Sc$_8$InS$_4$(101) surface in I4/m (10.3 Å slab) was studied in MVS, where its computed band gap equals 0.00 eV.
Within GGA-PBEsol, IrCo$_3$ in P$\bar{6}$m2 is found to have a magnetic moment of 1.24 μB/atom.
Within PET-OMat-S (machine-learned potential), the Cd$_{In}$ defect in YTl$_2$InBr$_6$ in R3 (1/4 substitution) is found to have a substitution energy of 1.03 eV.
Within HSE, SrFeO$_2$Cl(100) surface in C2/m (9.5 Å slab) (remark: not the ground state) is found to have an ionization potential of 6.52 eV.